DFT results

HfMo2VC4 (space group P4/mmm)
functional: PET-MAD-S 1.6 (machine-learned potential)
shear modulus (Hill average): 121.5 GPa
Young's modulus (Hill average): 319.0 GPa
elastic constant C11: 589.2 GPa
elastic constant C12: 121.0 GPa
elastic constant C13: 137.7 GPa
elastic constant C33: 585.6 GPa

InAl4Sb3As2 (space group I-4m2, no. 119)
functional: hybrid DFT (HSE06)
volume: 27.8 Å³ per atom

TiIrRhCd (space group I-4m2), on the lattice of TiIrRhIn
functional: HSE12
density of states within about 0.2 eV of the Fermi level: 0.290 states/eV per atom
mean Fermi velocity: 7.854 10⁵ m/s

Ge5HfN8 (space group R-3m, no. 166)
functional: DFT (PBEsol)
remark: without LO-TO splitting
highest zone-center phonon: 833 cm⁻¹